Within DFT-r2SCAN, a Pb_{Sn} center in VSnO2 (vanadium tin oxide) (space group R-3m) (25% Pb doping) (remark: doubtful) is found to have a change in average atomic volume of 2.059 %.